Within HSE06+D3, a sheet of ScSeCl in Pmmn (2 layers) is found to have an ionization potential of 6.61 eV. O_i^{0} in MnPd3 in P63/mmc (24-site supercell) was studied in r2SCAN meta-GGA, where its density of states within about 0.4 eV of the Fermi level equals 0.725 states/eV per atom, its spin polarisation near the Fermi level equals -10.86 %, its net spin moment of the cell equals 29.43 μB and its largest spin moment on one atom equals 4.258 μB. N_i^{0} in MnPt5P in P4/mmm (28-site supercell) was studied in AM05, where its density of states within about 0.4 eV of the Fermi level equals 0.427 states/eV per atom, its spin polarisation near the Fermi level equals 16.39 %, its net spin moment of the cell equals 17.53 μB and its largest spin moment on one atom equals 3.870 μB. An atomically thin sheet of SnGeSe4 was studied in DFT (PBEsol), where its density of states within about 0.4 eV of the Fermi level equals 0.226 states/eV per atom. The (001) surface of BaPdGa in P213 (10.2 Å film) was studied in HSE06 hybrid DFT, where its density of states within about 0.2 eV of the Fermi level equals 0.420 states/eV per atom. Sr substituting for Y (next to 1 Ni and 6 Pt) in Y3Pt2Ni in P21/m (1 in 12) was studied in HSE06 hybrid DFT, where its substitution energy equals 1.47 eV. La3RhAl3Ge2(10-10) surface in P-62m (18.7-Å-thick slab) was studied in PET-OMat-S (machine-learned potential), where its surface energy equals 0.83 J/m². V_Hf^{0} (site 1 of 2) in Hf3SnO8 in C2/m (36-site supercell) was studied in HSE12, where its computed gap between filled and empty levels equals 2.578 eV, its net spin moment of the cell equals 4 μB and its largest spin moment on one atom equals 0.876 μB. Pd substituting for Ir in ZrIr2Zn in Fm-3m (1 in 16) was studied in HSE06 hybrid DFT, where its substitution energy equals 0.30 eV. In_i^{0} in MgLa2InN in P4/mmm (30-atom supercell, elemental reference states) was studied in r2SCAN+D3(BJ)-ATM, where its defect formation energy equals 2.33 eV. Y3Ag2In(101) surface in P4/mmm (6.8-Å-thick slab) was studied in HSE06 hybrid DFT, where its work function equals 3.46 eV. V_P^{0} in Sc3P in Pnma (32-site supercell) was studied in HLE17, where its density of states within about 0.4 eV of the Fermi level equals 1.312 states/eV per atom.